{"formula": "3C-SiC", "sg": "F-43m", "case": "vacancy of C next to a vacancy of Si, 3C polytype, charge 0, spin 1, about C3v symmetry, nucleus: C with 3 Si at 1.83 Å, with the most spin, mean of 3 alike", "xc": "r2SCAN on HSE06 geometries", "remark": "in a test radical the isotropic part was over 25% off the all-electron value", "isotropic ¹³C hyperfine coupling a [MHz]": 86.2, "axial ¹³C hyperfine coupling b (A∥ = a + 2b) [MHz]": 23.5}
{"formula": "diamond (C)", "case": "substitutional N, charge 0, spin 1/2, about C3v symmetry, nucleus: C with 4 C at 1.48 to 1.54 Å, 1.48 Å from the atom with the most spin, mean of 3 alike", "xc": "r2SCAN on HSE06 geometries", "remark": "in a test radical the isotropic part was over 25% off the all-electron value", "isotropic ¹³C hyperfine coupling a [MHz]": -25.6, "axial ¹³C hyperfine coupling b (A∥ = a + 2b) [MHz]": 0.89}